Calculated properties

Task: estimate the LAK on r2SCAN geometries result for an O atom (bonded to 3 In and 1 Ga; 2.46 Å from the defect) at an O vacancy (charge 0; the missing O was bonded to 3 In and 1 Ga; nearest metals Ga at 1.6 Å, In at 2.1 Å, In at 2.3 Å, In at 2.6 Å and In at 3.2 Å) in indium gallium oxide (amorphous, 1 In per 1 Ga) (remark: such values missed their lab check; a learned potential made the glass).
Answer: electric quadrupole coupling constant C_Q of the O-17 nucleus 3.81 MHz

Q: What does LAK on r2SCAN geometries give for an O atom (bonded to 3 Ga at 1.86 to 2.12 Å) in gallium zinc oxide (amorphous, 5 Ga per 1 Zn) (non-defective cell, melt-quench realization 8) (remark: such values missed their lab check; a learned potential made the glass)?
A: The electric quadrupole coupling constant C_Q of the O-17 nucleus is 5.70 MHz.

Q: What does LAK on r2SCAN geometries give for an O atom (bonded to 3 Ga; 3.24 Å from the defect) at an O vacancy holding one H (charge -1; as H on metal; the missing O was bonded to 3 Ga; nearest metals Ga at 1.9 Å, Ga at 2.1 Å, Ga at 2.4 Å, Ga at 2.7 Å and Ga at 3.4 Å) in indium gallium oxide (amorphous, 1 In per 2 Ga) (remark: such values missed their lab check; a learned potential made the glass; it may ionize in a larger cell; metals trap two of the electrons, and in HSE06 such forms are almost never as stable as charge +1)?
A: The electric quadrupole coupling constant C_Q of the O-17 nucleus is 4.88 MHz.

Task: estimate the HSE06 on r2SCAN geometries result for an O atom (bonded to 1 Ga and 2 Zn; 3.31 Å from the defect) at interstitial H (charge +1; as a hydroxyl; nearest metals Zn at 2.5 Å, Ga at 2.5 Å, Zn at 2.5 Å, Zn at 2.6 Å and Ga at 2.8 Å) in gallium zinc oxide (amorphous, 1 Ga per 1 Zn) (remark: such values missed their lab check; a learned potential made the glass; includes a lasting rearrangement of the glass).
Answer: electric quadrupole coupling constant C_Q of the O-17 nucleus 5.31 MHz

Task: estimate the LAK on r2SCAN geometries result for an O atom (bonded to 3 Ga at 1.85 to 1.95 Å) in indium gallium oxide (amorphous, 1 In per 5 Ga) (non-defective cell, melt-quench realization 3) (remark: such values missed their lab check; a learned potential made the glass).
Answer: electric quadrupole coupling constant C_Q of the O-17 nucleus 6.95 MHz

Task: estimate the LAK on r2SCAN geometries result for an O atom (bonded to 1 In, 1 Ga and 1 Zn; to 2 In, 1 Ga and 1 Zn without the defect; 2.61 Å from the defect) at an O vacancy holding one H (charge -1; as H on metal; the missing O was bonded to 2 In and 2 Zn; nearest metals Zn at 1.7 Å, Zn at 1.9 Å, In at 2.4 Å, Zn at 2.5 Å and Ga at 3.2 Å) in amorphous oxide with a metal composition of In:Ga:Zn = 3:1:1 (remark: such values missed their lab check; a learned potential made the glass; it may ionize in a larger cell; metals trap two of the electrons, and in HSE06 such forms are almost never as stable as charge +1; includes a lasting rearrangement of the glass).
Answer: electric quadrupole coupling constant C_Q of the O-17 nucleus 5.05 MHz

Task: estimate the r2SCAN meta-GGA result for an O atom (bonded to 4 Zn; 3.49 Å from the defect) at an O vacancy holding one H (charge -1; as H on metal; the missing O was bonded to 1 In and 2 Zn; nearest metals Zn at 1.6 Å, Zn at 1.8 Å, In at 1.8 Å, Zn at 2.8 Å and In at 2.9 Å) in amorphous oxide with a metal composition of In:Ga:Zn = 1:1:4 (remark: such values missed their lab check; a learned potential made the glass; metals trap two of the electrons, and in HSE06 such forms are almost never as stable as charge +1).
Answer: electric quadrupole coupling constant C_Q of the O-17 nucleus 0.90 MHz and asymmetry parameter η of the electric field gradient tensor 0.87

Task: estimate the r2SCAN meta-GGA result for an O atom (bonded to 1 In and 2 Ga; 3.69 Å from the defect) at interstitial H (charge -1; as H on metal; nearest metals Ga at 1.8 Å, In at 1.9 Å, Ga at 2.2 Å, Ga at 3.2 Å and Ga at 3.3 Å) in amorphous oxide with a metal composition of In:Ga:Zn = 1:4:1 (remark: such values missed their lab check; a learned potential made the glass; usually not the lowest form at this charge; includes a lasting rearrangement of the glass).
Answer: electric quadrupole coupling constant C_Q of the O-17 nucleus 3.95 MHz and asymmetry parameter η of the electric field gradient tensor 0.49

Q: What does HSE06 on r2SCAN geometries give for an O atom (bonded to 1 In and 3 Zn; to 1 In and 2 Zn without the defect; 3.31 Å from the defect) at interstitial H (charge -1; as a hydroxyl; nearest metals Zn at 2.5 Å, Zn at 2.6 Å, Zn at 2.7 Å, Zn at 2.7 Å and Zn at 2.8 Å) in amorphous In-Zn oxide (In:Zn = 1:3) (remark: such values missed their lab check; a learned potential made the glass; it may ionize in a larger cell; metals trap two of the electrons, and in HSE06 such forms are almost never as stable as charge +1; includes a lasting rearrangement of the glass)?
A: The electric quadrupole coupling constant C_Q of the O-17 nucleus is -2.98 MHz.

Q: What does r2SCAN with semicore states give for an O atom (bonded to 3 Ga at 1.88 to 2.05 Å) in amorphous In-Ga-Zn oxide (In:Ga:Zn = 3:2:1) (defect-free, quenched sample 3) (remark: such values missed their lab check; a learned potential made the glass)?
A: The electric quadrupole coupling constant C_Q of the O-17 nucleus is 4.85 MHz.

Task: estimate the r2SCAN meta-GGA result for an O atom (bonded to 1 Ga and 3 Zn; 3.43 Å from the defect) at interstitial H (charge -1; as H on metal; nearest metals Zn at 1.6 Å, Ga at 2.9 Å, Zn at 3.0 Å, Zn at 3.2 Å and Ga at 3.4 Å) in gallium zinc oxide (amorphous, 1 Ga per 2 Zn) (remark: such values missed their lab check; a learned potential made the glass; usually not the lowest form at this charge).
Answer: electric quadrupole coupling constant C_Q of the O-17 nucleus 2.96 MHz and asymmetry parameter η of the electric field gradient tensor 0.40

Task: estimate the LAK on r2SCAN geometries result for an O atom (bonded to 1 Ga and 2 Zn; 3.37 Å from the defect) at an O vacancy (charge +2; the missing O was bonded to 1 In and 3 Zn; nearest metals Zn at 2.2 Å, In at 2.3 Å, Zn at 2.3 Å, Zn at 2.9 Å and Zn at 3.7 Å) in amorphous In-Ga-Zn oxide (In:Ga:Zn = 5:1:6) (remark: such values missed their lab check; a learned potential made the glass; includes a lasting rearrangement of the glass).
Answer: electric quadrupole coupling constant C_Q of the O-17 nucleus 4.76 MHz

Task: estimate the r2SCAN meta-GGA result for an O atom (bonded to 3 In; 3.32 Å from the defect) at an O vacancy (charge +2; the missing O was bonded to 2 In and 1 Zn; nearest metals Zn at 1.9 Å, In at 2.2 Å, In at 2.3 Å, In at 3.2 Å and In at 3.5 Å) in amorphous oxide with a metal composition of In:Ga:Zn = 10:1:1 (remark: such values missed their lab check; a learned potential made the glass).
Answer: electric quadrupole coupling constant C_Q of the O-17 nucleus 2.84 MHz and asymmetry parameter η of the electric field gradient tensor 0.68

Q: What does HSE06 on r2SCAN geometries give for an O atom (of a hydroxyl; neighbours In at 2.23 Å (which has 5 O), In at 2.27 Å (6 O), In at 2.42 Å (6 O); H at 0.993 Å; 0.99 Å from the defect) at interstitial H (charge -1; as a hydroxyl; nearest metals In at 2.6 Å, In at 2.7 Å, In at 2.7 Å, In at 2.8 Å and In at 2.9 Å) in In₂O₃ in the amorphous phase (remark: such values missed their lab check; a learned potential made the glass; it may ionize in a larger cell; metals trap two of the electrons, and in HSE06 such forms are almost never as stable as charge +1; includes a lasting rearrangement of the glass)?
A: The electric quadrupole coupling constant C_Q of the O-17 nucleus is -3.79 MHz and the asymmetry parameter η of the electric field gradient tensor is 0.09.

Q: What does LAK on r2SCAN geometries give for an O atom (bonded to 1 In and 2 Zn; 3.66 Å from the defect) at an O vacancy holding one H (charge +1; as H on metal; the missing O was bonded to 2 In, 1 Ga and 1 Zn; nearest metals Ga at 1.9 Å, In at 2.3 Å, Zn at 2.5 Å, In at 2.7 Å and In at 3.9 Å) in amorphous oxide with a metal composition of In:Ga:Zn = 4:1:1 (remark: such values missed their lab check; a learned potential made the glass)?
A: The electric quadrupole coupling constant C_Q of the O-17 nucleus is 4.91 MHz.

Task: estimate the r2SCAN meta-GGA result for an O atom (bonded to 3 In; 3.86 Å from the defect) at an O vacancy with one H 4.1 Å away (charge -1; as H on metal; the missing O was bonded to 1 In and 2 Ga; the metals nearest to the vacant site are In at 1.6 Å, In at 1.6 Å, In at 2.9 Å, In at 3.2 Å and Ga at 3.5 Å) in indium gallium oxide (amorphous, 2 In per 1 Ga) (remark: such values missed their lab check; a learned potential made the glass; metals trap two of the electrons, and in HSE06 such forms are almost never as stable as charge +1).
Answer: electric quadrupole coupling constant C_Q of the O-17 nucleus 6.04 MHz and asymmetry parameter η of the electric field gradient tensor 0.65